With SOGGA11, we obtain for Pt3Ba (R-3m) (remark: doubtful) a mean Fermi speed of 6.482 10⁵ m/s.

With r2SCAN, we obtain for Ag2SiSn (P4/mmm) (remark: doubtful) a mean Fermi speed of 11.62 10⁵ m/s.

With HSE06, we obtain for MoGeO2 (C2/m) a mean Fermi speed of 7.343 10⁵ m/s, an arithmetic mean of the Voigt and Reuss shear moduli of 89.96 GPa, an E_Hill of 227.1 GPa, a ν_VRH of 0.262, a polycrystalline P-wave velocity of 6.237 km/s and a transverse wave speed cT in a polycrystalline solid of 3.540 km/s.

Calculations on 1T-silicon ditelluride (P-3m1) (uniaxial ε_[11-20] = +2%, ε⊥ = 0) with HISS+SOC yield a mean Fermi speed of 4.323 10⁵ m/s.

With r²SCAN-L, we obtain for AlPt3 (P-6m2) (remark: doubtful) a mean Fermi speed of 6.679 10⁵ m/s.

With SCAN, we obtain for LiIr3 (P4/mmm) a mean Fermi speed of 4.909 10⁵ m/s.

With LDA, we obtain for NbGa (Cmcm) (-1.5% biaxial strain in the (010) plane) a mean Fermi speed of 4.697 10⁵ m/s, an energy relative to the unstrained structure of 8.626 meV atom⁻¹ and a mean in-plane normal stress in the tension-positive convention of -5.503 GPa.

Calculations on CdCa3 (Pm-3m) with r2SCAN (remark: doubtful) yield a mean Fermi speed of 3.259 10⁵ m/s.

Calculations on B1 zinc telluride with r2SCAN (remark: doubtful) yield a mean Fermi speed of 6.190 10⁵ m/s.

Calculations on In2SnPb (I-4m2) (+1% uniaxial strain along [010]) with SOGGA (remark: doubtful) yield a mean Fermi speed of 9.847 10⁵ m/s.

With rSCAN, we obtain for ZnMoNb2 (P4/mmm) (-2.25% strain applied along the [110] axis) (remark: doubtful) a mean Fermi speed of 4.320 10⁵ m/s.

Calculations on Ag2InAu (P4/mmm) (in the unit cell of AuInSn2) with LDA (remark: doubtful) yield a mean Fermi speed of 8.331 10⁵ m/s.

With mBEEF, we obtain for CuNiIrBa (R3m) ((0001) in-plane biaxial strain of -0.8%) (remark: doubtful) a mean Fermi speed of 2.884 10⁵ m/s.

With PBEsol+SOC, we obtain for CuAu-type MgIn (remark: doubtful) a mean Fermi speed of 12.55 10⁵ m/s.

Calculations on SrSbAs (P3m1) with TASK (remark: doubtful) yield a mean Fermi speed of 6.908 10⁵ m/s.

With PBEsol, we obtain for ScZrRuZn (F-43m) (remark: doubtful) a mean Fermi speed of 3.615 10⁵ m/s.

With WC+SOC, we obtain for Al2ScSn (P4/mmm) (remark: doubtful) a mean Fermi speed of 5.684 10⁵ m/s.

Calculations on alpha-IrV (-1% strain applied along the [100] axis) with PBEsol+SOC yield a mean Fermi speed of 2.596 10⁵ m/s.

With optB88-vdW, we obtain for InTi2Hf (P4/mmm) (remark: doubtful) a mean Fermi speed of 2.143 10⁵ m/s.

With MS-PBEl, we obtain for InPt2Sc (P4/mmm) (remark: doubtful) a mean Fermi speed of 6.148 10⁵ m/s.

With r²SCAN-L, we obtain for AuTiZr2 (P4/mmm) ((100) in-plane biaxial strain of +0.8%) (remark: doubtful) a mean Fermi speed of 2.403 10⁵ m/s.

With r²SCAN-L, we obtain for Ti2S (P-3m1) (remark: doubtful) a mean Fermi speed of 2.255 10⁵ m/s.

Calculations on Ga2Zr (P6/mmm) (under +4.5% shear between [0001] and [11-20]) with SOGGA (remark: doubtful) yield a mean Fermi speed of 4.839 10⁵ m/s.

With rMS-RPBEl, we obtain for W2MoTa (Fm-3m) (in the unit cell of TaNbW2) (remark: doubtful) a mean Fermi speed of 7.984 10⁵ m/s.

With LDA, we obtain for CdSbP (P3m1) (remark: doubtful) a mean Fermi speed of 7.395 10⁵ m/s.

With HSE06, we obtain for TiTaMoRh (F-43m) a mean Fermi speed of 3.503 10⁵ m/s.

With LDA, we obtain for CuNiSr2 (R3m) (remark: doubtful) a mean Fermi speed of 3.785 10⁵ m/s.

With LDA, we obtain for TiZr2Mg (P4/mmm) (remark: doubtful) a mean Fermi speed of 2.960 10⁵ m/s.

Calculations on SnZr (P4/mmm) with LDA (remark: doubtful) yield a mean Fermi speed of 5.033 10⁵ m/s.

With rVV10, we obtain for NiAs-type titanium monoselenide (P63/mmc) ((11-20) in-plane biaxial strain of +2%) (remark: doubtful) a mean Fermi speed of 2.238 10⁵ m/s.

Calculations on Ba2AgCu (P4/mmm) with r²SCAN+D3(BJ) (remark: doubtful) yield a mean Fermi speed of 4.112 10⁵ m/s.

Calculations on In2SbS (P4/mmm) with r2SCAN (remark: doubtful) yield a mean Fermi speed of 9.487 10⁵ m/s.